DFT results

We ran rev-vdW-DF2 on SiCl₂SiCl₃* → SiCl₃* + SiCl₂* on Si-terminated PtSi(011) (b < a < c) (remark: the saddle is mainly another motion than the bond's breaking; further bonds break past the saddle) and found that its TS bond distance of the cleaving Si–Si bond is 2.49 Å, its magnitude of the imaginary frequency at the transition state in the rigid-slab approximation is 24 1/cm, its net Bader charge of the adsorbate at the transition state is -0.32 e and its ZPVE correction to the forward barrier height is -0.04 eV.